Computed values

- bare Si(100) p(2×2) surface with tilted dimers, surface Si atom (bonded to 3 Si, and to Cl of the adsorbate; 0.3 Å below the adsorbate-free surface's top heavy atom; one of 2 alike) beside reacted NbCl5 (split into Cl2Nb (on Si) and 3 × Cl (on Si)), coverage 0.85 per nm²: r2SCAN ΔSCF on r2SCAN+rVV10 geometries (remark: its lab check passed, but had no case like this; other products may be lower) Si 2p3/2 binding energy (referenced to the vacuum level of the adsorbate-free surface, calibrated to one measured line) 105.05 eV, XPS chemical shift of Si 2p3/2 from the substrate component 0.80 eV, initial-state contribution to the Si 2p3/2 core-level shift relative to the substrate peak 0.63 eV, Si 2p3/2 XPS shift due to final-state effects, measured from the substrate's own peak 0.17 eV
- uncovered (111) face of CoSi2 with a terminal silicon–cobalt–silicon trilayer, surface Si atom (bonded to 3 Co, and to N of the adsorbate; 0.1 Å above the adsorbate-free surface's top heavy atom) beside reacted SiH2(NEt2)2 (split into C8H21N2Si (on Co and Si) and H (on Co)), coverage 0.91 per nm²: r2SCAN ΔSCF on r2SCAN+rVV10 geometries (remark: its lab check passed, but had no case like this; other products may be lower) silicon 2p3/2 electron binding energy below the Fermi level after calibration against a single experimental peak 99.51 eV, XPS chemical shift of Si 2p3/2 from the substrate component 0.12 eV, initial-state contribution to the Si 2p3/2 core-level shift relative to the substrate peak 0.19 eV, Si 2p3/2 XPS shift due to final-state effects, measured from the substrate's own peak -0.07 eV
- amorphous SiO2 surface with F at an areal density of 4.1 atoms/nm², surface Si atom (bonded to F and 3 O, and to N of the adsorbate; 1.4 Å below the adsorbate-free surface's top heavy atom) beside intact adsorbed pyridine, coverage 0.69 per nm²: r2SCAN ΔSCF on r2SCAN+rVV10 geometries (remark: its lab check passed, but had no case like this; one small patch, and a learned potential made the glass; the surface is metastable, as it has a lower form) Si 2p3/2 binding energy (referenced to the vacuum level of the adsorbate-free surface, calibrated to one measured line) 109.47 eV, XPS chemical shift of Si 2p3/2 from the substrate component -0.04 eV, initial-state contribution to the Si 2p3/2 core-level shift relative to the substrate peak 0.08 eV, Si 2p3/2 XPS shift due to final-state effects, measured from the substrate's own peak -0.12 eV
- bare, unpassivated NiSi(010) (space group No. 62, Pnma setting, b shortest), surface Si atom (bonded to 4 Ni and Si, and to N of the adsorbate; level with the adsorbate-free surface's top heavy atom) beside intact adsorbed N2H4, coverage 0.89 per nm²: PBEsol ΔSCF on r2SCAN+rVV10 geometries (remark: its lab check passed, but had no case like this; the thin slab distorts; the surface is metastable, as it has a lower form; at best metastable, as a reacted form is lower) silicon 2p3/2 electron binding energy below the Fermi level after calibration against a single experimental peak 99.96 eV, XPS chemical shift of Si 2p3/2 from the substrate component 0.19 eV
- clean β-Si3N4(0001) slab, surface Si atom (bonded to 3 N, and to O of the adsorbate; 0.2 Å below the adsorbate-free surface's top heavy atom) beside intact adsorbed O2, coverage 0.67 per nm²: HSE06 ΔSCF on r2SCAN+rVV10 geometries (remark: its lab check passed, but had no case like this; the surface is metastable, as it has a lower form; at best metastable, as a reacted form is lower) Si 2p3/2 binding energy (referenced to the vacuum level of the adsorbate-free surface, calibrated to one measured line) 106.56 eV, XPS chemical shift of Si 2p3/2 from the substrate component -0.25 eV